According to r2SCAN+rVV10, Ag5Sc2Cl12 (silver scandium chloride) (space group C2/m) has an average volume of silver atoms by Bader partitioning of 18.9 Å^3, an average volume of scandium atoms by Bader partitioning of 9.6 Å^3 and an average volume of chlorine atoms by Bader partitioning of 27.5 Å^3.